| Formula | Case | Functional | Remark | Mean harmonic wavenumber weighted by IR intensity [cm⁻¹] |
|---|---|---|---|---|
| clean Si0.75Ge0.25(001)-2×1 | band of the bend of SiH bonded to Ge and two Si (2 modes per cell) at the reacting site after the step Si2H6(g) → Si2H5* + H* (at the two atoms of one dimer (bare Si and bare Si)), cell covering 2.4 square nanometres | DFT (PBEsol) | the product may have lower forms | 579 |